Crystal & System & Method & Remark & Result \\
\hline
alpha-cristobalite SiO$_{2}$ (101) surface carrying 4.9 × 10¹⁴ single silanols/cm² & band of the bend of CH bonded to two C and Zr (the 6th highest in wavenumber of 6 such; 3 modes per cell) at the reacting site after the step O-SiMe3* + ZrCp(NMe2)3 → O-Zr(C5H5)(NMe2)2* + SiMe3(NMe2) (earlier: SiMe3(NMe2) binds at O-H and loses NMe2 as HNMe2), cell area 1.6 nm² & rev-vdW-DF2 & such values missed their lab check in r2SCAN+rVV10; the product may have lower forms & harmonic wavenumber (intensity-weighted mean) 787 cm-1 \\
silicon-I & Sb-Te pair ($\mathrm{Sb_{Si}}$–$\mathrm{Te_{Si}}$), charge 0, spin 1/2, about C3v symmetry, nucleus: Si with 4 Si at 2.36 Å, 4.46 Å from the atom with the most spin, mean of 3 alike & PBEsol on HSE06 geometries & the cell is far too small for this state & net spin on the atom (in its Voronoi cell) 0.003 electrons \\